Simulation summary

Q: What does optB88-vdW give for Zr₂TiS₆ [P3̄1c, no. 163]?
A: The orientationally averaged effective hole mass (harmonic average) is 0.676 m_e.